Formula & Symmetry & Case & Method & Remark & Relative energy vs. the P4mm polymorph [meV atom⁻¹] \\
\hline
cubic PbTiO3 & Pm-3m & started as Pmmm & SCAN & - & 28.62 \\
rhombohedral BaTiO3 & R3m & - & GGA-PBE & doubtful: it includes the strain energy of another functional's geometry & -2.36 \\
cubic BiScO₃ & Pm3̄m, no. 221 & - & SCAN & doubtful: it includes the strain energy of another functional's geometry & 248.7 \\
orthorhombic CuInO₂ & Pna2₁, no. 33 & - & SevenNet-0 (machine-learned potential) & - & -160.6 \\
rhombohedral Pb₂HfTiO₆ & R3m, no. 160 & - & MACE-MPA-0 (machine-learned potential) & - & 7.97 \\
orthorhombic KNbO₃ & - & - & GGA-PBEsol & - & -1.14 \\
rhombohedral AgBiO₂ & R3̄m, no. 166 & - & r2SCAN meta-GGA & doubtful: it includes the strain energy of another functional's geometry & -146.9 \\
rhombohedral WTeO₆ & R3̄, no. 148 & - & DFT-LDA & doubtful: it includes the strain energy of another functional's geometry & -53.72 \\
cubic SrTiO₃ & - & - & MACE-MPA-0 (machine-learned potential) & - & 1.30 \\
Ba2ZrTiO6 & P4mm & started as Cm & GGA-PBEsol & - & 0.00 \\